DFT results

[HSE06+D3(BJ)] Sr2K3TlO4 [Cm] (remark: doubtful: it includes the strain energy of another functional's geometry): alloy formation enthalpy from the R-3m parent compounds SrTl2O2 and SrK2O2 = -102.4 meV per atom